TiRh3 (Pm-3m) by r²SCAN -> electrical resistivity of a square nanowire 8 nm wide at room temperature (r2SCAN) 20.6 micro-ohm cm
orthorhombic SrPb2AuO6 (Cmmm) by r2SCAN, from the optical spectrum -> free-carrier plasma energy 2.27 eV
orthorhombic LiB2C2 (Pmm2) by r²SCAN -> net spin moment 0.00 Bohr magnetons per atom
TaBe2 (Fd-3m) by phonons alone in r2SCAN, at 300 K -> electron mean free path λ at room temperature (r2SCAN) 6.0 nm
hexagonal Y2CBi (P63/mmc) by r²SCAN -> ΔH_f -0.73 eV per atom
cubic RbLi2AcF6 (Fm-3m), spin-unpolarized by r²SCAN -> ρ_calc 6.13 g/cm^3, atomization energy per atom 4.90 eV per atom
RbInO2 (I-42d) by r²SCAN -> net spin moment 0.00 Bohr magnetons per atom
Ni7PdZn8 (P4/mmm), no spin by r²SCAN -> ρ_calc 9.09 g/cm^3, atomization energy per atom 3.31 eV per atom, DOS at the Fermi level 0.249 per eV per atom
CaPtH3 (Pm-3m) by r²SCAN -> electrical resistivity of a square nanowire 8 nm wide at room temperature (r2SCAN) 8.1 micro-ohm cm
cubic Li2LaSn (Fm-3m) by r²SCAN -> ρ_calc 5.19 g/cm^3, formation energy ΔE_cp relative to the most competing phases 38 meV atom⁻¹, DOS at the Fermi level 0.34 per eV per atom
Sr2La2Sb3 (Fdd2) by PBEsol -> mean linear thermal expansion coefficient at room temperature (full QHA, PBEsol) 14.9 ppm/°C, magnitude ratio of negative to positive mode contributions to the CTE at room temperature (PBEsol) 0.0 %
orthorhombic NaPH2S4 (Fdd2) by r2SCAN+rVV10 -> mean refractive index change per unit pressure 80.56 10⁻³ per GPa, largest stress-optical coefficient 51.2 per TPa, largest longitudinal-mode acousto-optic figure of merit 151.22 10⁻¹⁵ s³/kg, maximum Brillouin figure of merit n⁷p²/(ρv) 2613.2 10⁻⁹ m² s/kg